DFT results

According to PBEsol, antimony substituting for silicon in Rh2SrSiGe (Cmme) (1 in 6) has a density of states within about 0.4 eV of the Fermi level of 0.540 states/eV per atom.
At the HSE03 level, nickel substituting for silicon in TiSi2 (P3_212) (1 in 18) shows a density of states within about 0.4 eV of the Fermi level of 0.432 states/eV per atom.
At the r2SCAN level, titanium substituting for vanadium in NbTa4VC6 (P3m1) (1 in 4) shows a density of states within about 0.4 eV of the Fermi level of 0.327 states/eV per atom.
At the optB86b-vdW level, Au substituting for Ni (site 1 of 2) in Ni6AgIn4Bi (Imm2) (1 in 18) shows a density of states within about 0.4 eV of the Fermi level of 0.542 states/eV per atom.
At the PBEsol level, bromine substituting for oxygen in spinel VMg2O4 (1 in 16) shows a density of states within about 0.4 eV of the Fermi level of 0.324 states/eV per atom, a spin polarisation near the Fermi level of 99.18 %, a net spin moment of the cell of 5 μB and a largest spin moment on one atom of 1.206 μB.
At the r2SCAN+SOC level, platinum substituting for palladium (next to 8 Pd, 1 Ru and 5 Ti) in Pd4RuTi3 (P4/mmm) (1 in 16) shows a density of states within about 0.4 eV of the Fermi level of 0.496 states/eV per atom.
At the PBEsol level, gallium substituting for zinc (4-fold site) in Zn4Pt4Sr3 (C2/m) (1 in 12) shows a density of states within about 0.4 eV of the Fermi level of 0.375 states/eV per atom.
According to r2SCAN, Sn2Si5C6Ge (P1) has a density of states within about 0.4 eV of the Fermi level of 0.091 states/eV per atom.